Computed values

SrNi3O4 (Pm-3n, No. 223) was studied in rigid-ion Morse (force field), where its lowest optical phonon at the zone centre (negative if imaginary) equals 101.6 cm⁻¹.
Pt5PbP (P4/mmm, No. 123) was studied in MACE-MPA-0 (machine-learned potential), where its lowest optical phonon at the zone centre (negative if imaginary) equals 48.20 cm⁻¹.
SrRh2O6 (P-31m, No. 162) was studied in HSE06 hybrid DFT (remark: doubtful), where its lowest optical phonon at the zone centre (negative if imaginary) equals -2154 cm⁻¹.
Sc3AuGa3Ge2 (P-62m, No. 189) was studied in MACE-MPA-0 (machine-learned potential), where its lowest optical phonon at the zone centre (negative if imaginary) equals 61.74 cm⁻¹.
Within PET-OMat-S (machine-learned potential), Ge4Sn2Te3Se3 (C2/m) is found to have a lowest optical phonon at the zone centre (negative if imaginary) of -70.05 cm⁻¹.
CaMg6La (P-6m2) was studied in MACE-MPA-0 (machine-learned potential), where its lowest optical phonon at the zone centre (negative if imaginary) equals 48.27 cm⁻¹.
Within r2SCAN meta-GGA, Cd2SeTe (P-4m2, No. 115) (under uniaxial strain of +1% in the [100] direction) is found to have a lowest optical phonon at the zone centre (negative if imaginary) of 38.01 cm⁻¹.
Rh7Li (Fm-3m, No. 225) was studied in HSE06 hybrid DFT, where its lowest optical phonon at the zone centre (negative if imaginary) equals 124.5 cm⁻¹.